According to SevenNet-0 (machine-learned potential), BaSrRu2O6 (space group Fm-3m) has a compression modulus of 142 GPa.
At the PET-OMAD-S (machine-learned potential) level, CaMgSi (space group P4/nmm) (lattice fixed to that of BaMgSi) shows an elastic stiffness constant C44 of 23.53 GPa, a ν_H of 0.105, a polycrystalline P-wave velocity of 4.999 km/s, a transverse acoustic velocity v_T in polycrystalline form of 3.321 km/s and a Debye temperature from elastic constants of 359.0 K.
At the PET-OMat-S (machine-learned potential) level, HfTi7Si8 (space group Cm) (-2.4% [010] uniaxial strain) shows a strain-induced change in total energy of 5.068 meV atom⁻¹ and a stress along the uniaxial loading direction (positive for tension) of -4.404 GPa.
According to PBE, Mn3Co3Pt2 (space group P4mm) (-2.4% [110] uniaxial strain) (remark: not the ground state) has a V/N of 13.2 Å³/atom.